Calculated properties

| compound | symmetry | system | method | work function [eV] |
|---|---|---|---|---|
| N3RuTa2 (10-10) | P-62m, no. 189 | slab thickness = 17.7 Å | DFT (r2SCAN) | 4.76 |
| NbVRu2 | P4/mmm | (110) surface, 6.2 Å film | hybrid DFT (HSE06) | 4.66 |
| PtTa2 (001) | I4/mmm, no. 139 | slab thickness = 12.7 Å | DFT (r2SCAN) | 4.96 |
| AuRhSn2 (10-10) | P-3m1, no. 164 | slab thickness = 10.8 Å | DFT-PBEsol | 4.37 |